With r²SCAN+rVV10, we obtain for trigonal RbK2ScV2O8 (space group P-3m1, trigonal) a computed electronic band gap of 3.51 eV.
Calculations on CoMnO<sub>3</sub> (space group R-3) with r²SCAN yield a highest magnetic moment on any atom of 2.48 Bohr magnetons, a magnetic polarization J of 0.00 T and an energetic preference for ferromagnetism over the lowest-lying alternative ordering of -108 meV per magnetic atom. Measurements on it find a saturation magnetisation of 0.161 T (ilmenite, 298 K).